First-principles data

amorphous In-Ga-Zn oxide (In:Ga:Zn = 4:2:3), H atom (neighbours In at 1.82 Å (which has 4 O); nearest O at 2.65 and 2.69 Å) at interstitial H (charge -1; as H on metal; nearest metals In at 1.8 Å, Ga at 2.3 Å, Ga at 2.7 Å, Zn at 2.8 Å and Zn at 3.0 Å) by LAK on r2SCAN geometries (remark: such values missed their lab check, which had only other elements; a learned potential made the glass; usually not the lowest form at this charge) -> ²H quadrupole coupling constant C_Q 0.048 MHz, η_Q 0.16
disordered fcc Cu₀.₉₁₇Ti₀.₀₈₃ alloy by r2SCAN (remark: this method probably overstates the magnetism) -> mean Bader charge of Cu -0.12 e, mean Bader charge of Ti 1.34 e
Y-doped wurtzite Al₀.₆₇Sc₀.₃₃N with Y on 8.33% of cation sites, (0001) layer biaxially strained by -1%, one Al₂₈Sc₁₆Y₄N₄₈ quasirandom cell, no configurational averaging by r2SCAN+rVV10 (remark: not checked against measurements) -> open-circuit longitudinal sound velocity along the c axis 8.48 km s⁻¹
In-doped wurtzite GaN with In on 41.7% of cation sites, zero pressure, single Ga₂₈In₂₀N₄₈ SQS realization, uniform (no nucleation or domain walls) switching through the layered hexagonal structure by r2SCAN (remark: the same calculation in r2SCAN+rVV10 missed its lab check; real films switch at far lower fields) -> homogeneous-switching coercive field from the path's steepest slope, forward 35.0 MV/cm, intrinsic coercive field from the maximum slope of the switching path, backward 35.1 MV/cm
aqueous oxidation of the Si-Si bond of Si(OSiH3)3-SiH3 (a cluster model of silicon under its native oxide) by HO2⁻, 3 additional explicit water molecules, 1 M etchant, stepwise oxidation by ωB97M-V/SMD//B3LYP-D4 (remark: this method missed its lab check) -> ΔG of the reactant complex vs. separated reactants (25 °C) 29.0 kJ mol⁻¹, ΔG(INT) vs. separated reactants (adduct, 25 °C) -1.1 kJ mol⁻¹, Gibbs free energy of TS2 (Si–O formation, Si–Si and O–O cleavage, H transfer) relative to the separated reactants at 25 °C 28.0 kJ mol⁻¹, Gibbs free energy of the product complex relative to the separated reactants at 25 °C -551.9 kJ mol⁻¹
gas-phase reaction BBr3(py) → BBr3 + pyridine, py: pyridine by a collision-limit estimate on PBE0-D3(BJ) (remark: not checked against measurements) -> upper bound on log10(k∞/s⁻¹) at 200 °C 4.8, upper bound on log10(k∞/s⁻¹) at 300 °C 7.3, upper bound on log10(k∞/s⁻¹) at 400 °C 9.0
ordered Ga₀.₁₂₅Al₀.₈₇₅N [Cm, monoclinic], interstitial Ni atom, ordered alloy by G0W0 from r2SCAN + r2SCAN relaxation energies (remark: a lower state may be missing; less sure for a partly filled d or f shell; the host's gap may be too narrow; not converged with the cell's size; not checked against measurements) -> (+1/0) thermodynamic transition level above the valence band edge 2.97 eV
Cl⁻ + MoF₄Cl⁺ ion-pair channel of gas-phase MoF₄Cl₂ under electron impact by ωB97M-V//ωB97X-D3(BJ) (remark: not checked against measurements) -> thermodynamic threshold (T = 0 K) 7.89 eV
polar orthorhombic (Pca2_1) HfO₂, La on 3.12% of cation sites, Gd on 3.12% of cation sites, compensating O vacancies on 1.56% of O sites, zero stress, one Hf₃₀LaGdO₆₃ special quasirandom structure (SQS) by PBEsol (remark: not checked against measurements) -> lattice constant a 5.249 Å, b-axis length 5.037 Å, lattice constant c 5.078 Å
P-doped Σ13 (431)[1̄11] symmetric tilt grain boundary in bcc Mo, A = 1.01 nm² per solute by PBEsol (remark: only its sign in r2SCAN was checked against measurements) -> change in ideal work of separation per segregant atom, Rice-Wang thermodynamic model, segregant at its most favourable site on either fracture surface (negative if embrittling) -1.13 eV
dissociative ionization of gaseous In(NH₂)₂ by electron impact to give In(NH₂) + NH₂⁺ + 2 e⁻ by PBE0-D3(BJ)//ωB97X-D3(BJ) (remark: not checked against measurements) -> thermodynamic threshold (T = 0 K) 12.30 eV
β-Si3N4(0001) with 6.0 Si-H and 6.0 NH per nm², recoil ejection of NH from the surface, 1.50 nm² cell, 0 K, initial velocity along the outward normal given to the whole NH unit, which is anchored by 2 N-Si bonds and whose N sits 1.22 Å below the top atom by r2SCAN (remark: not checked against measurements) -> frozen-fragment dissociation energy for loss of neutral NH 7.38 eV
Mg and Hf co-doped wurtzite GaN (16.7% and 16.7% of cation sites, respectively), (0001) film, ε_xx = ε_yy = +2%, single SQS cell (Ga₃₂Mg₈Hf₈N₄₈), single ferroelectric domain by r2SCAN+rVV10 (remark: not checked against measurements) -> piezoelectric stress constant e33 2.34 C m⁻², piezoelectric stress constant e31 -0.38 C m⁻², piezoelectric stress constant e15 -0.16 C m⁻², e31,f -1.58 C m⁻²
Au lattice-matched in-plane to an Hf(0001) substrate by PBEsol (remark: the same calculation in r2SCAN+rVV10 missed its lab check on wetting) -> formation energy per atom of monolayer 1 relative to the unstrained bulk metal (negative = wetting) -0.91 eV, layer-resolved formation energy per atom, ML 2, relative to unstrained bulk metal 0.10 eV, layer-resolved formation energy per atom, ML 3, relative to unstrained bulk metal 0.22 eV, change in surface free energy from the first ML at 0 K, with the metal chemical potential set to the bulk metal -1.68 J m-2, adsorption energy per atom of the first monolayer, free-atom reference (positive = exothermic) 4.64 eV, overlayer-to-subsurface energy difference per atom, E_sub − E_surf, for the first ML capped by one substrate layer 0.57 eV
the gas-phase dissociative electron attachment e⁻ + ScCl2(OEt) → ScCl2⁻ + OEt by B2GP-PLYP-D3(BJ)//ωB97X-D3(BJ) (remark: not checked against measurements; a structure keeps a stray imaginary mode) -> thermodynamic threshold (T = 0 K) 3.68 eV
zincblende InP [F4̄3m, cubic], Ta atom occupying an In lattice site, 1×10²⁰ cm⁻³ of defects in the +2 charge state, neglecting phonon-carrier scattering by r2SCAN + T-matrix and Boltzmann transport (remark: this method missed its lab check on dopants that give free carriers; the defect's scattering is probably a little low) -> LTC at 300 K with a 20 nm boundary MFP 3.61 W m⁻¹ K⁻¹, LTC at 300 K with a 100 nm boundary MFP 7.63 W m⁻¹ K⁻¹, LTC at 300 K with a 1000 nm boundary MFP 14.5 W m⁻¹ K⁻¹
Au on Mo's site in free-standing monolayer 2H-MoTe2 by HSE06 -> stable charge state at midgap Fermi level 0.00 e, q_max (stable charge states) 1 e, most negative stable charge state -1 e
P–Ar pair (neutral atoms, isolated), zero of energy at infinitely separated atoms, lowest electronic state obtained by scalar-relativistic ωB97M-V (remark: not checked against measurements) -> energy relative to the separated atoms at R = 1.6 Å 7.141 eV, energy relative to the separated atoms at R = 1.8 Å 3.775 eV, energy relative to the separated atoms at R = 2 Å 2.357 eV, energy relative to the separated atoms at R = 2.2 Å 1.765 eV, energy relative to the separated atoms at R = 2.4 Å 1.192 eV, energy relative to the separated atoms at R = 2.6 Å 0.647 eV
the coincidence interface of tetragonal MoSi2(110) with bcc Ta(110), matched at 3:7 surface cells, rotated by 24.7°, Ta strained by 1.4% and -3.1% by r2SCAN+rVV10 (remark: the same calculation in r2SCAN missed its lab check; an idealized interface) -> work of adhesion, W_ad 4.97 J m-2
amorphous HfO2 with 6.7 OH per nm², reaction [C6H13S]* + HfCl4 → Cl* + [C6H13S]HfCl3 at a full inhibitor layer of hexanethiol (bound by HexSH + OH* → C6H13S* + H2O; 4.2 per nm²), 1.19 nm² cell, gas at 10 Pa by transition-state theory on HSE06-D3(BJ)//r2SCAN+rVV10 (remark: not checked against measurements; from a constrained structure, not a true saddle; one patch of a glass that a learned potential made; the top may be a constrained point on the way into the layer; with estimated vibrations) -> Arrhenius activation energy of the reaction from the adsorbed state at 250 °C 1.19 eV, log k (base 10, k in s⁻¹) for the surface reaction from the adsorbed state at 250 °C 1.6, log10 of the fraction of impinging molecules that react at 250 °C -5.6
gas-phase reaction AlMe2(OiPr) + NH3 → AlMe(NH2)(OiPr) + CH4 by r2SCAN-D4//PBE0-D3(BJ) (remark: not checked against measurements; the barrier from the reactants' complex may be much higher) -> one-step barrier height in enthalpy at 298 K with respect to the free reactants 5.9 kJ mol⁻¹
wz-Zn₀.₆₇Mg₀.₃₃O with Sc and compensating vacancies on 4.17% and 2.08% of the cation lattice sites, respectively, zero stress, one Zn₂₉Mg₁₆Sc₂O₄₈ special quasirandom structure (SQS) by r2SCAN+rVV10 (remark: not checked against measurements) -> open-circuit longitudinal sound velocity along the c axis 6.52 km s⁻¹
ScAl [Pm3̄m, cubic], interstitial F diffusion, HF and H₂ partial pressures of 1 bar each, dilute-solution approximation, compound formation neglected by PBEsol + harmonic transition-state theory on rescaled r2SCAN geometries and vibrations (remark: not checked against measurements; beyond the dilute limit, so only a formal value) -> log10 permeability in atoms/(m·s) at 100 °C 6.1
RuSi [Pm3̄m, cubic], unsupported (111) film with a thickness of 1.77 nm, made, 21-layer slab, Si-terminated on both sides by r2SCAN -> separation of atomic planes 1 and 2 from the top after relaxation 0.833 Å, separation of atomic planes 2 and 3 from the top after relaxation 0.545 Å, separation of atomic planes 3 and 4 from the top after relaxation 1.109 Å